Compound; Symmetry; System; Functional; Remark; Result
wurtzite AlN; -; complex of aluminum-site germanium and aluminum-site scandium, charge 0, spin 1/2, about C1 symmetry, nucleus: N with 2 Al at 1.84 to 1.86 Å, 1 Ge at 1.89 Å and 1 Sc at 2.08 Å, 1.89 Å from the atom with the most spin; PBEsol on HSE06 geometries; "this charge is never the stable one; the sign means little, as η is near 1"; quadrupolar coupling constant CQ for nitrogen-14 1.88 MHz
wurtzite GaN; P6₃mc, hexagonal; complex of gallium-site manganese and a nitrogen self-interstitial, charge -1, spin 2, about Cs symmetry, nucleus: N with 1 N at 1.41 Å, 2 Ga at 1.85 to 2.02 Å and 1 Mn at 1.92 Å, part of the defect, 1.92 Å from the atom with the most spin, mean of 2 alike; r²SCAN on HSE06 geometries; -; "quadrupolar coupling constant CQ for nitrogen-14 3.64 MHz; spin-up minus spin-down electron count in the atom's Voronoi cell -0.074 electrons"